{"formula": "trigonal Sr2In6Si", "sg": "P-3m1", "xc": "r2SCAN+SOC", "mean atomic volume [Å³/atom]": 27.1}
{"formula": "monoclinic MgSiAsP", "sg": "C2", "case": "C2 configuration", "xc": "PBEsol", "mean atomic volume [Å³/atom]": 22.0}